Simulation summary

- Hf12Te3S (P1), +2.4% biaxial strain in the (001) plane: CHGNet 0.3.0 (machine-learned potential) E_strained − E_unstrained 9.857 meV/atom, ⟨σ∥⟩ (tension positive) 3.021 GPa